Calculated properties

* a-Al$_2$O$_3$ slab with 7.2 surface OH per nm², reaction O-H* + Mo(MeCp)(CO)2(NO) → O-Mo(CO)2(NO)* + MeCpH (Mo(MeCp)(CO)2(NO) = dicarbonyl(methylcyclopentadienyl)(nitrosyl)molybdenum) at a full inhibitor layer of (dimethylamino)trimethylsilane (bound by SiMe3(NMe2) + H* → SiC3H9* + C2H7N; 2.7 per nm²), less one molecule per cell,, 1.11 nm² cell: optB88-vdW//r2SCAN+rVV10 (remark: not checked against measurements; an unconfirmed saddle; one patch of a glass that a learned potential made; the slab has a lower form) ΔE$_{TS}$ (vs. separated reactants) 0.53 eV, activation barrier from the adsorbed state 1.56 eV, inhibitor-induced shift in transition-state energy (inhibited minus uninhibited surface, each at its best site) 0.53 eV
* Ru [P6$_3$/mmc, no. 194], H interstitial at the 1/3⟨11-20⟩(0001) edge dislocation, Burgers vector 1/3⟨11-20⟩, line along ⟨1-100⟩, glide plane (0001), one defect per 9.3 Å of line: RPBE on PBEsol geometries (remark: the same calculation in r2SCAN missed its lab check in other metals) defect–dislocation interaction energy, with attraction counted as positive 0.41 eV
* cleavage of chlorine from surface-bound RuCl2(CO), with RuCl(CO) and Cl both staying adsorbed, on RuAl(100) terminated by aluminum: rev-vdW-DF2 (remark: this method puts whole depositions too far uphill) surface reaction energy ΔE, each adsorbate in its own cell -0.17 eV
* hydroxylated (101) face of α-cristobalite SiO$_2$ with 4.9 OH nm⁻² present as single silanols, band of the O-H stretch of weakly hydrogen-bonded OH bonded to Si (the lower in wavenumber of 2 such; one mode per cell) at the reacting site after the step O-H* + HfCl4 → O-HfCl3* + HCl, 1.6 nm² cell: rev-vdW-DF2 (remark: such values missed their lab check in r2SCAN+rVV10; the product may have lower forms) harmonic normal-mode frequency 3487 1/cm
* metal–ferroelectric–metal stack (P4mm PbTiO$_3$ (001) film, IrAl (001) electrodes with Ir termination, short-circuited), 17 cation planes thick, ending in PbO, CsCl-type IrAl strained to fit the film, abrupt single-domain model, at the interface that the polarization points away from: r2SCAN+rVV10 (remark: not checked against measurements; the electrode is strained by up to 8.3%) interfacial separation (outermost film cations to first electrode plane) 2.62 angstrom, interface-plane rumpling on the electrode side 0.22 angstrom, areal Bader charge density of the nearer half of the electrode 1.19 e/nm², average Bader charge of the film's outermost O atoms -1.05 e, furthest extent of the film's oxygen beyond its last cation layer towards the electrode 0.57 angstrom
* thermal ALD of NiSi$_2$ on Si-terminated NiSi$_2$(111) using NiCl$_2$(TMEDA) followed by SiH$_3$Cl, doses: 10 Pa for 2 s then 100 Pa for 10 s, with 5 s purges, tmeda: tetramethylethylenediamine: a mean-field microkinetic model on rev-vdW-DF2 (worse than guessing on published processes) (remark: this model missed its lab check; growth from the precursor alone may be false; the model has no sink for the precursor's carbon, so any that stays limits growth; no sign that the precursor is stable; some by-products' volatility is assumed; saturation is unsure, as dense layers rebuild the surface; a dose's limit may be the assumed depth at some temperatures) high-temperature end of the ALD window for a scan from 50 to 400 °C 400 °C
* a-InGaZnO$_4$, Ga atom (neighbours O at 1.84, 1.85, 1.88 and 1.89 Å; nearest metal Ga at 3.06 Å; 2.32 Å from the defect) at interstitial H (charge 0; as H on metal; nearest metals Zn at 2.0 Å, Ga at 2.3 Å, Ga at 2.5 Å, Zn at 2.6 Å and Zn at 2.7 Å): LAK on r2SCAN geometries (remark: a learned potential made the glass; the structure isn't a minimum in HSE06; the isotropic part lacks core polarization; this form is never the stable one in HSE06) a$_{iso}$ for ⁶⁹Ga -64.3 MHz, smallest-magnitude ⁶⁹Ga A-tensor principal value -62.5 MHz, ⁶⁹Ga hyperfine principal value (intermediate in magnitude) -64.5 MHz, ⁶⁹Ga hyperfine principal value (largest in magnitude) -65.8 MHz
* reaction of adsorbed cyclo[CH(O)CHCHCHCH] with adsorbed O to adsorbed cyclo[CCH(O)CHCHCH] and OH on Rh(211): rev-vdW-DF2 (remark: this method missed its lab check) activation energy E$_a$ (reference: reactants adsorbed separately) 1.42 eV